First-principles data

Q: What does HSE06 on r2SCAN geometries give for a Ga atom (bonded to 4 O; 3.71 Å from the defect) at an O vacancy holding one H (charge -1; as H on metal; the missing O was bonded to 3 Ga; nearest metals Ga at 1.7 Å, Ga at 1.9 Å, Ga at 2.1 Å, Ga at 3.1 Å and Ga at 3.3 Å) in am-Ga2O3 (remark: such values missed their lab check; a learned potential made the glass; metals trap two of the electrons; includes a lasting rearrangement of the glass)?
A: The quadrupole coupling C_Q of ⁷¹Ga is -15.8 MHz.

Q: What does LAK on r2SCAN geometries give for a Ga atom (bonded to 5 O; to 4 O without the defect; 3.91 Å from the defect) at interstitial H (charge -1; as H on metal; nearest metals Ga at 1.7 Å, In at 1.9 Å, Ga at 3.0 Å, Ga at 3.3 Å and In at 3.3 Å) in non-crystalline In-Ga oxide of metal composition In:Ga = 1:2 (remark: such values missed their lab check; a learned potential made the glass; usually not the lowest form at this charge)?
A: The quadrupole coupling C_Q of ⁷¹Ga is -21.8 MHz.

Q: What does HSE06 on r2SCAN geometries give for a Ga atom (bonded to 4 O at 1.83 to 1.86 Å) in amorphous Ga-Zn oxide (Ga:Zn = 5:1) (defect-free, quenched sample 3) (remark: such values missed their lab check; a learned potential made the glass)?
A: The quadrupole coupling C_Q of ⁷¹Ga is 4.1 MHz.

Q: What does r2SCAN meta-GGA give for a Ga atom (bonded to 5 O; 3.17 Å from the defect) at interstitial H (charge +1; as a hydroxyl; nearest metals Ga at 2.3 Å, Zn at 2.5 Å, Zn at 2.5 Å, Ga at 2.9 Å and Ga at 3.1 Å) in non-crystalline Ga-Zn oxide of metal composition Ga:Zn = 2:1 (remark: such values missed their lab check; a learned potential made the glass; the sign means little, as η is near 1)?
A: The quadrupole coupling C_Q of ⁷¹Ga is 21.0 MHz and the field-gradient asymmetry η is 0.94.

Q: What does LAK on r2SCAN geometries give for a Ga atom (with a share of the trapped electrons; neighbours O at 1.86 and 1.94 Å; H at 1.59 Å; nearest metal Zn at 2.39 Å; 1.39 Å from the defect) at an O vacancy with one H 2.4 Å away (charge -1; as H on metal; the missing O was bonded to 1 Ga and 2 Zn; the metals nearest to the vacant site are Ga at 1.4 Å, Zn at 1.6 Å, Zn at 1.7 Å, Ga at 3.3 Å and Ga at 3.4 Å) in non-crystalline Ga-Zn oxide of metal composition Ga:Zn = 1:1 (remark: such values missed their lab check; a learned potential made the glass; metals trap two of the electrons)?
A: The quadrupole coupling C_Q of ⁷¹Ga is 21.0 MHz and the field-gradient asymmetry η is 0.72.

Q: What does LAK on r2SCAN geometries give for a Ga atom (bonded to 5 O; 2.48 Å from the defect) at an O vacancy (charge +2; the missing O was bonded to 3 Ga; nearest metals Ga at 1.8 Å, Ga at 2.0 Å, Ga at 2.3 Å, Ga at 2.5 Å and Ga at 3.2 Å) in non-crystalline In-Ga oxide of metal composition In:Ga = 1:5 (remark: such values missed their lab check; a learned potential made the glass; includes a lasting rearrangement of the glass)?
A: The quadrupole coupling C_Q of ⁷¹Ga is 22.6 MHz.

Q: What does r2SCAN meta-GGA give for a Ga atom (bonded to 4 O; 3.41 Å from the defect) at an O vacancy holding one H (charge -1; as H on metal; the missing O was bonded to 1 In, 1 Ga and 1 Zn; nearest metals Zn at 2.2 Å, Ga at 2.2 Å, In at 2.5 Å, Ga at 2.8 Å and Zn at 3.1 Å) in amorphous 1:4:1 indium-gallium-zinc oxide (remark: such values missed their lab check; a learned potential made the glass; it may ionize in a larger cell; metals trap two of the electrons, and in HSE06 such forms are almost never as stable as charge +1)?
A: The quadrupole coupling C_Q of ⁷¹Ga is -16.5 MHz and the field-gradient asymmetry η is 0.41.

Q: What does HSE06 on r2SCAN geometries give for a Ga atom (bonded to 4 O; 3.52 Å from the defect) at an O vacancy holding one H (charge +1; as H on metal; the missing O was bonded to 2 In and 2 Ga; nearest metals Ga at 1.9 Å, Ga at 2.4 Å, In at 2.4 Å, In at 2.8 Å and In at 3.4 Å) in amorphous In-Ga-Zn oxide (In:Ga:Zn = 2:3:1) (remark: such values missed their lab check; a learned potential made the glass)?
A: The quadrupole coupling C_Q of ⁷¹Ga is -31.8 MHz.